bare a-InGaZnO<sub>4</sub>, C atom (in C4H10In; bonded to 2 H, C and In; one of 2 alike) of reacted InEt3 (split into C4H10In (on O) and C2H5 (on In)), adsorbate coverage of 0.86 per nm² by r2SCAN ΔSCF on r2SCAN+rVV10 geometries (remark: its lab check passed, but had no case like this; one small patch, and a learned potential made the glass; other products may be lower) → E<sub>B</sub>(C 1s) (adsorbate-free surface E<sub>vac</sub> = 0, calibrated to one experimental line) 289.65 eV
α-cristobalite SiO<sub>2</sub>(101) surface with 4.9 single silanol groups per nm², Zn atom (in Cl3HfOZn; bonded to O, and to O of the surface) of the adsorbed product of the step Zn-O-H* + HfCl4 → Zn-O-HfCl3* + HCl (earlier: ZnMe2 binds at O-H and loses Me as CH4, then H2O replaces the grafted group's Me with OH, releasing CH4), adsorbate coverage of 0.61 per nm² by r2SCAN ΔSCF on r2SCAN+rVV10 geometries (remark: its lab check passed, but had no case like this; its calibration, in a metal, may not carry over; the product may have lower forms) → E<sub>B</sub>(Zn 2p3/2) (adsorbate-free surface E<sub>vac</sub> = 0, calibrated to one experimental line) 1028.24 eV